When a neutral Y vacancy (V_Y) in sodium yttrium thallium chloride (NaYTl2Cl6) (R-3) (40-atom simulation cell, with respect to the elemental phases) is calculated with PBEsol, the defect formation energy is 9.66 eV.